DFT results

With DFT-r2SCAN, we obtain for SnGaSr<sub>2</sub> (space group #11) a C46 of 2.7 GPa.
Calculations on AuTeSe (space group #13) with r2SCAN+rVV10 yield a plasma energy ħω_p of 1.57 eV, a square root of the mean-square Fermi velocity of 3.45 ×10⁵ m/s, a product of resistivity and mean free path of 78.7 ×10⁻¹⁶ Ω m², a plasma frequency along the direction where it is lowest of 1.34 eV, a largest principal value of ω<sub>p</sub> of 1.89 eV and a ρ × λ (best axis) of 58.4 ×10⁻¹⁶ Ω m².